{"compound": "Sc₂MnAgC", "space_group": "P4/mmm", "system": "shear strain of +0.75% between the [001] and [110] directions", "method": "DFT-PBEsol", "density of states N(E) averaged over approximately EF ± 0.4 eV [states/eV per atom]": 0.731, "maximum site-projected spin moment [μB]": 2.216, "E_strain [meV atom⁻¹]": 0.164, "shearing stress (τ) [GPa]": 0.446}
{"compound": "MoVTe₄", "space_group": "P3̄m1", "system": "ε_biax = +2% in the (0001) plane", "method": "SCAN+rVV10", "density of states N(E) averaged over approximately EF ± 0.4 eV [states/eV per atom]": 0.226, "spin polarization P close to the Fermi level [%]": 47.49, "maximum site-projected spin moment [μB]": 1.400}
{"compound": "ZrTi5N8", "space_group": "Cmmm", "method": "OFR2", "density of states N(E) averaged over approximately EF ± 0.4 eV [states/eV per atom]": 0.326}
{"compound": "Pb₂Sn₃HgTe₆", "space_group": "C2/m", "system": "-2.4% strain applied along the [010] axis", "method": "DFT-r2SCAN", "density of states N(E) averaged over approximately EF ± 0.4 eV [states/eV per atom]": 0.286, "uniaxial tensile stress (negative in compression) [GPa]": -1.115}
{"compound": "CuGeSiP₃", "space_group": "Cm", "system": "ε_biax = -1.5% in the (100) plane", "method": "DFT-PBEsol", "density of states N(E) averaged over approximately EF ± 0.4 eV [states/eV per atom]": 0.197, "E_strain [meV atom⁻¹]": 4.595, "average in-plane stress (σxx + σyy)/2 (tensile > 0) [GPa]": -2.701}
{"compound": "CoPtNi₆Si₈", "space_group": "Pm", "method": "DFT-r2SCAN", "density of states N(E) averaged over approximately EF ± 0.4 eV [states/eV per atom]": 0.265}
{"compound": "Fe6ZrGe4", "space_group": "R-3m", "system": "spins parallel", "method": "DFT-PBEsol", "density of states N(E) averaged over approximately EF ± 0.4 eV [states/eV per atom]": 1.075, "spin polarization P close to the Fermi level [%]": -35.04, "maximum site-projected spin moment [μB]": 1.746}
{"compound": "LuCu6S8", "space_group": "Fm-3m", "method": "SCAN", "density of states N(E) averaged over approximately EF ± 0.4 eV [states/eV per atom]": 0.348}
{"compound": "CoTeO", "space_group": "P4/nmm", "method": "DFT-r2SCAN", "density of states N(E) averaged over approximately EF ± 0.4 eV [states/eV per atom]": 0.471}
{"compound": "SnV₃S₅Te₃", "space_group": "P3m1", "method": "DFT (LDA)", "density of states N(E) averaged over approximately EF ± 0.4 eV [states/eV per atom]": 0.607, "spin polarization P close to the Fermi level [%]": -16.10, "maximum site-projected spin moment [μB]": 0.746}
{"compound": "Al", "space_group": "R3̄m", "method": "DFT (LDA)", "density of states N(E) averaged over approximately EF ± 0.4 eV [states/eV per atom]": 0.239}
{"compound": "Nb2W2CN2", "space_group": "C2", "system": "Imm2 order", "method": "DFT-PBEsol", "density of states N(E) averaged over approximately EF ± 0.4 eV [states/eV per atom]": 0.377}
{"compound": "CrIr", "space_group": "P4/mmm", "method": "DFT (LDA)", "density of states N(E) averaged over approximately EF ± 0.4 eV [states/eV per atom]": 1.080, "maximum site-projected spin moment [μB]": 0.000}
{"compound": "TaRe₃S₅Te₃", "space_group": "Pm", "method": "optB86b-vdW", "density of states N(E) averaged over approximately EF ± 0.4 eV [states/eV per atom]": 0.285}
{"compound": "SrNiIn", "space_group": "Pnma", "system": "constrained to the SrPtIn lattice", "method": "TM", "density of states N(E) averaged over approximately EF ± 0.4 eV [states/eV per atom]": 0.704}
{"compound": "Sn₃GeSi₈", "space_group": "Cm", "system": "-0.75% strain applied along the [001] axis", "method": "DFT-PBEsol", "density of states N(E) averaged over approximately EF ± 0.4 eV [states/eV per atom]": 0.122, "E_strain [meV atom⁻¹]": 0.374, "uniaxial tensile stress (negative in compression) [GPa]": -0.643}
{"compound": "ScMnS₃", "space_group": "Pnma", "method": "DFT-PBEsol", "density of states N(E) averaged over approximately EF ± 0.4 eV [states/eV per atom]": 0.527, "spin polarization P close to the Fermi level [%]": -19.06, "maximum site-projected spin moment [μB]": 3.185}
{"compound": "CoIrAgAl3", "space_group": "I4/mmm", "method": "vdW-DF3-opt1", "density of states N(E) averaged over approximately EF ± 0.4 eV [states/eV per atom]": 0.379}
{"compound": "Au₈Zn₂Al", "space_group": "C2/m", "system": "ε_biax = -2% in the (100) plane", "method": "DFT-HSE06", "density of states N(E) averaged over approximately EF ± 0.4 eV [states/eV per atom]": 0.235}
{"compound": "SrCoPdO6", "space_group": "P-31m", "system": "+2% uniaxial strain along [0001], other dimensions held", "method": "DFT-PBEsol", "remark": "doubtful: a missing or small moment may come from starting with too little spin, or none", "density of states N(E) averaged over approximately EF ± 0.4 eV [states/eV per atom]": 0.690, "spin polarization P close to the Fermi level [%]": -20.30}
{"compound": "Ga2Al4N3As3", "space_group": "P3m1", "system": "+1.6% uniaxial strain along [1-100]", "method": "r2SCAN+D3(BJ)", "density of states N(E) averaged over approximately EF ± 0.4 eV [states/eV per atom]": 0.073}
{"compound": "Zr₄Ni₅Ag₃Sn₄", "space_group": "P4̄3m", "method": "MS2", "density of states N(E) averaged over approximately EF ± 0.4 eV [states/eV per atom]": 0.357}
{"compound": "In₃TiSn₂O₆", "space_group": "C2/c", "method": "HISS", "density of states N(E) averaged over approximately EF ± 0.4 eV [states/eV per atom]": 0.111}
{"compound": "Ag₂ZnAsSeS₃", "space_group": "P1", "method": "DFT-PBEsol", "density of states N(E) averaged over approximately EF ± 0.4 eV [states/eV per atom]": 0.305}